formula & symmetry & method & remark & alloy formation enthalpy from the I4mm parent compounds ZrTiAg and ZrTiCu [meV/atom] \\
\hline
Zr2Ti2CuAg & Pm & vdW-DF-C09 & doubtful: it includes the strain energy of another functional's geometry & 24.78 \\